The (0001) surface plane of Mn₃Co [P6₃/mmc, hexagonal] (7.8 Å thin film) was studied in DFT (LDA) (remark: doubtful: it includes the strain energy of another functional's geometry), where its surface energy equals 3.36 J/m².